Calculated properties

YScRhPt (P4mm, tetragonal), neutral Pt_{Rh} defect, 32-atom cell, from the pure elements by r²SCAN -> E_f -0.62 eV
SrAu2Ga (11-20) surface (P63/mmc, hexagonal), 11.3 Å film by PET-OMAD-S (machine-learned potential) -> surface energy γ 0.75 J m-2
Pt2NiZn (100) surface (I4/mmm, tetragonal), 7.8 Å film by HSE -> calculated E_gap 0.00 eV
Au2CuIn2Sn (R3m, rhombohedral), neutral Cu_{Au} defect (next to 1 Cu, 4 In and 3 Sn), 24-atom cell by HSE -> DOS near E_F (about ±0.4 eV) 0.302 states/eV per atom